At the r2SCAN+U level, perovskite KUO₃ shows a bulk modulus of 146 GPa and a shear modulus of 72 GPa. At the r²SCAN level, LiScMgPt (F-43m) shows a net magnetic moment of 0.00 μB per atom.